| crystal | functional | result |
|---|---|---|
| NbSe<sub>2</sub>(0001)/ZrTe(10-10) | r2SCAN+rVV10 | interfacial work of separation 0.348 J/m^2; shortest distance across the interface 3.55 Å; work function of NbSe<sub>2</sub> minus that of ZrTe 1.15 eV |
| hexagonal GaN(10-10)/MgGeN<sub>2</sub>(100), fit 2 | r2SCAN+rVV10 | interfacial work of separation 3.80 J/m^2; shortest distance across the interface 1.90 Å; interface dipole 0.605 eV |
| hexagonal MoTe<sub>2</sub>(0001)/AlGaN<sub>2</sub>(010) [wurtzite (10-10)] | r2SCAN+rVV10 | interfacial work of separation 0.485 J/m^2; shortest distance across the interface 3.37 Å; interface dipole -0.205 eV |
| SnSe(100) (Pnma)/In<sub>4</sub>Te<sub>3</sub>(010) | r2SCAN+rVV10 | interfacial work of separation 0.234 J/m^2; shortest distance across the interface 3.35 Å; interface dipole -0.345 eV |